[r2SCAN] B2 Ni2 Y1 (space group C2/c) (remark: metallic, and in good metals electrons carry most of the heat): electronic thermal conductivity from the Wiedemann–Franz law at 300 K = 17 W/(m K), B/G = 2.33, P-wave velocity VP = 6.57 km s⁻¹, sound velocity vT (shear mode) = 3.43 km s⁻¹, average acoustic velocity = 3.84 km s⁻¹, Debye temperature = 499 K, minimal lattice thermal conductivity (k_min) = 1.4 W/(m K)
[r2SCAN] As2 Sc3 (space group Pnma) (remark: metallic, and in good metals electrons carry most of the heat): electronic thermal conductivity from the Wiedemann–Franz law at 300 K = 8.3 W/(m K), B/G = 1.61, P-wave velocity VP = 5.99 km s⁻¹, sound velocity vT (shear mode) = 3.49 km s⁻¹, average acoustic velocity = 3.87 km s⁻¹, Debye temperature = 421 K, minimal lattice thermal conductivity (k_min) = 0.96 W/(m K)
[r2SCAN] Al3 La3 Pd1 Si2 (space group P-62m) (remark: metallic, and in good metals electrons carry most of the heat): electronic thermal conductivity from the Wiedemann–Franz law at 300 K = 6.0 W/(m K), B/G = 2.22, P-wave velocity VP = 4.75 km s⁻¹, sound velocity vT (shear mode) = 2.52 km s⁻¹, average acoustic velocity = 2.82 km s⁻¹, Debye temperature = 298 K, minimal lattice thermal conductivity (k_min) = 0.69 W/(m K)
[r2SCAN] Co1 In5 Y1 (space group P4/mmm) (remark: metallic, and in good metals electrons carry most of the heat): electronic thermal conductivity from the Wiedemann–Franz law at 300 K = 54 W/(m K), B/G = 1.90, P-wave velocity VP = 4.09 km s⁻¹, sound velocity vT (shear mode) = 2.28 km s⁻¹, average acoustic velocity = 2.54 km s⁻¹, Debye temperature = 270 K, minimal lattice thermal conductivity (k_min) = 0.61 W/(m K)
[r2SCAN] SrMgGaGe2 (space group I-4m2) (remark: metallic, and in good metals electrons carry most of the heat): electronic contribution to the thermal conductivity (WF law, PBEsol, 300 K) = 24 W/(m K), B/G = 2.34, P-wave velocity VP = 4.14 km s⁻¹, sound velocity vT (shear mode) = 2.16 km s⁻¹, average acoustic velocity = 2.42 km s⁻¹, Debye temperature = 256 K, minimal lattice thermal conductivity (k_min) = 0.59 W/(m K)
[r2SCAN] Cu2 Ge2 La1 Mg1 (space group P-3m1) (remark: metallic, and in good metals electrons carry most of the heat): electronic thermal conductivity from the Wiedemann–Franz law at 300 K = 32 W/(m K), B/G = 1.64, P-wave velocity VP = 4.98 km s⁻¹, sound velocity vT (shear mode) = 2.89 km s⁻¹, average acoustic velocity = 3.21 km s⁻¹, Debye temperature = 361 K, minimal lattice thermal conductivity (k_min) = 0.86 W/(m K)
[r2SCAN] C1 Zn1 Zr3 (space group Cmcm) (remark: metallic, and in good metals electrons carry most of the heat): electronic thermal conductivity from the Wiedemann–Franz law at 300 K = 12 W/(m K), B/G = 1.69, P-wave velocity VP = 5.95 km s⁻¹, sound velocity vT (shear mode) = 3.42 km s⁻¹, average acoustic velocity = 3.80 km s⁻¹, Debye temperature = 433 K, minimal lattice thermal conductivity (k_min) = 1.0 W/(m K)
[r2SCAN] Au5 In1 Sb1 (space group P4/mmm) (remark: metallic, and in good metals electrons carry most of the heat): electronic thermal conductivity from the Wiedemann–Franz law at 300 K = 31 W/(m K), B/G = 6.61, P-wave velocity VP = 3.00 km s⁻¹, sound velocity vT (shear mode) = 1.06 km s⁻¹, average acoustic velocity = 1.21 km s⁻¹, Debye temperature = 132 K, minimal lattice thermal conductivity (k_min) = 0.38 W/(m K)
[r2SCAN] La2Pd2In (space group P4/mbm) (remark: metallic, and in good metals electrons carry most of the heat): electronic thermal conductivity from the Wiedemann–Franz law at 300 K = 13 W/(m K), B/G = 2.73, P-wave velocity VP = 3.72 km s⁻¹, sound velocity vT (shear mode) = 1.85 km s⁻¹, average acoustic velocity = 2.07 km s⁻¹, Debye temperature = 211 K, minimal lattice thermal conductivity (k_min) = 0.48 W/(m K)
[r2SCAN] Ba1 P2 Pd2 Y1 (space group P-3m1) (remark: metallic, and in good metals electrons carry most of the heat): electronic thermal conductivity from the Wiedemann–Franz law at 300 K = 34 W/(m K), B/G = 2.25, P-wave velocity VP = 4.80 km s⁻¹, sound velocity vT (shear mode) = 2.54 km s⁻¹, average acoustic velocity = 2.83 km s⁻¹, Debye temperature = 304 K, minimal lattice thermal conductivity (k_min) = 0.71 W/(m K)
[r2SCAN] LaZn4 (space group Cmcm) (remark: metallic, and in good metals electrons carry most of the heat): electronic thermal conductivity from the Wiedemann–Franz law at 300 K = 16 W/(m K), B/G = 2.21, P-wave velocity VP = 4.18 km s⁻¹, sound velocity vT (shear mode) = 2.22 km s⁻¹, average acoustic velocity = 2.48 km s⁻¹, Debye temperature = 275 K, minimal lattice thermal conductivity (k_min) = 0.67 W/(m K)
[r2SCAN] Hf2 In1 Zn1 (space group P4/mmm) (remark: metallic, and in good metals electrons carry most of the heat): electronic thermal conductivity from the Wiedemann–Franz law at 300 K = 18 W/(m K), B/G = 2.33, P-wave velocity VP = 3.91 km s⁻¹, sound velocity vT (shear mode) = 2.04 km s⁻¹, average acoustic velocity = 2.29 km s⁻¹, Debye temperature = 253 K, minimal lattice thermal conductivity (k_min) = 0.61 W/(m K)
[r2SCAN] C2 Hf3 O1 (space group C2/m) (remark: metallic, and in good metals electrons carry most of the heat): electronic thermal conductivity from the Wiedemann–Franz law at 300 K = 30 W/(m K), B/G = 1.44, P-wave velocity VP = 5.87 km s⁻¹, sound velocity vT (shear mode) = 3.52 km s⁻¹, average acoustic velocity = 3.90 km s⁻¹, Debye temperature = 503 K, minimal lattice thermal conductivity (k_min) = 1.3 W/(m K)
[r2SCAN] Ge1 Si1 Ti1 (space group Cmcm) (remark: metallic, and in good metals electrons carry most of the heat): electronic thermal conductivity from the Wiedemann–Franz law at 300 K = 36 W/(m K), B/G = 1.32, P-wave velocity VP = 6.80 km s⁻¹, sound velocity vT (shear mode) = 4.18 km s⁻¹, average acoustic velocity = 4.61 km s⁻¹, Debye temperature = 555 K, minimal lattice thermal conductivity (k_min) = 1.4 W/(m K)
[r2SCAN] Al1 Ga2 (space group C2/m) (remark: metallic, and in good metals electrons carry most of the heat): electronic contribution to the thermal conductivity (WF law, PBEsol, 300 K) = 100 W/(m K), B/G = 2.50, P-wave velocity VP = 4.49 km s⁻¹, sound velocity vT (shear mode) = 2.29 km s⁻¹, average acoustic velocity = 2.57 km s⁻¹, Debye temperature = 297 K, minimal lattice thermal conductivity (k_min) = 0.76 W/(m K)
[r2SCAN] Ni2 Pt1 Si2 (space group P4/mbm) (remark: metallic, and in good metals electrons carry most of the heat): electronic thermal conductivity from the Wiedemann–Franz law at 300 K = 28 W/(m K), B/G = 3.41, P-wave velocity VP = 5.38 km s⁻¹, sound velocity vT (shear mode) = 2.47 km s⁻¹, average acoustic velocity = 2.78 km s⁻¹, Debye temperature = 361 K, minimal lattice thermal conductivity (k_min) = 1.1 W/(m K)
[r2SCAN] In1 Pd2 Tb2 (space group P4/mbm) (remark: metallic, and in good metals electrons carry most of the heat): electronic thermal conductivity from the Wiedemann–Franz law at 300 K = 21 W/(m K), B/G = 2.64, P-wave velocity VP = 3.79 km s⁻¹, sound velocity vT (shear mode) = 1.90 km s⁻¹, average acoustic velocity = 2.13 km s⁻¹, Debye temperature = 227 K, minimal lattice thermal conductivity (k_min) = 0.54 W/(m K)
[r2SCAN] ScZrSnC (space group P63mc) (remark: metallic, and in good metals electrons carry most of the heat): electronic thermal conductivity from the Wiedemann–Franz law at 300 K = 42 W/(m K), B/G = 1.45, P-wave velocity VP = 6.07 km s⁻¹, sound velocity vT (shear mode) = 3.64 km s⁻¹, average acoustic velocity = 4.02 km s⁻¹, Debye temperature = 456 K, minimal lattice thermal conductivity (k_min) = 1.1 W/(m K)
[r2SCAN] Ge3 Nd1 Ni1 (space group Cmmm) (remark: metallic, and in good metals electrons carry most of the heat): electronic thermal conductivity from the Wiedemann–Franz law at 300 K = 24 W/(m K), B/G = 1.43, P-wave velocity VP = 5.15 km s⁻¹, sound velocity vT (shear mode) = 3.10 km s⁻¹, average acoustic velocity = 3.43 km s⁻¹, Debye temperature = 385 K, minimal lattice thermal conductivity (k_min) = 0.90 W/(m K)
[r2SCAN] Zr5Sn3B (space group P63/mcm) (remark: metallic, and in good metals electrons carry most of the heat): electronic thermal conductivity from the Wiedemann–Franz law at 300 K = 13 W/(m K), B/G = 1.42, P-wave velocity VP = 5.52 km s⁻¹, sound velocity vT (shear mode) = 3.33 km s⁻¹, average acoustic velocity = 3.68 km s⁻¹, Debye temperature = 400 K, minimal lattice thermal conductivity (k_min) = 0.90 W/(m K)
[r2SCAN] C1 S2 Sc4 Se1 (space group P2/m) (remark: metallic, and in good metals electrons carry most of the heat): electronic thermal conductivity from the Wiedemann–Franz law at 300 K = 21 W/(m K), B/G = 1.42, P-wave velocity VP = 7.22 km s⁻¹, sound velocity vT (shear mode) = 4.35 km s⁻¹, average acoustic velocity = 4.81 km s⁻¹, Debye temperature = 555 K, minimal lattice thermal conductivity (k_min) = 1.3 W/(m K)
[r2SCAN] Sc3RuGa2Al3 (space group P-62m) (remark: metallic, and in good metals electrons carry most of the heat): electronic thermal conductivity from the Wiedemann–Franz law at 300 K = 29 W/(m K), B/G = 1.50, P-wave velocity VP = 6.47 km s⁻¹, sound velocity vT (shear mode) = 3.84 km s⁻¹, average acoustic velocity = 4.25 km s⁻¹, Debye temperature = 487 K, minimal lattice thermal conductivity (k_min) = 1.2 W/(m K)
[r2SCAN] Ca1 Si1 Zn1 (space group P6_3/mmc) (remark: metallic, and in good metals electrons carry most of the heat): electronic thermal conductivity from the Wiedemann–Franz law at 300 K = 9.2 W/(m K), B/G = 1.23, P-wave velocity VP = 5.98 km s⁻¹, sound velocity vT (shear mode) = 3.73 km s⁻¹, average acoustic velocity = 4.11 km s⁻¹, Debye temperature = 444 K, minimal lattice thermal conductivity (k_min) = 0.98 W/(m K)
[r2SCAN+rVV10] Nb1 Se1 Ta1 (space group P4/nmm) (remark: metallic, and in good metals electrons carry most of the heat): electronic thermal conductivity at 300 K from the Wiedemann–Franz law (r2SCAN) = 8.3 W/(m K), B/G = 1.60, P-wave velocity VP = 3.88 km s⁻¹, sound velocity vT (shear mode) = 2.27 km s⁻¹, average acoustic velocity = 2.51 km s⁻¹, Debye temperature = 281 K, minimal lattice thermal conductivity (k_min) = 0.66 W/(m K)